r²SCAN shifted to the HSE06 gap gives AuPuO5 (P-1) a long-wavelength index of refraction of 2.85, a high-frequency relative permittivity of 8.12, a refractive index at 589 nm of 3.64, a birefringence Δn at long wavelengths of 0.534, a birefringence (λ = 589 nm) of 0.621 and a direct absorption onset at α = 1 μm⁻¹ of 2.07 eV. r²SCAN shifted to the HSE06 gap predicts that Y6AgGe2S14 (P1) has a long-wavelength index of refraction of 2.85, a high-frequency relative permittivity of 8.15, a refractive index at 589 nm of 2.73, a birefringence Δn at long wavelengths of 0.274, a birefringence (λ = 589 nm) of 0.131 and a direct absorption onset at α = 1 μm⁻¹ of 0.84 eV.